DFT-r2SCAN gives CsKLi₂ZrSe₄ (#3) (remark: without LO-TO splitting) a highest-frequency Γ mode without LO–TO splitting of 406 cm-1.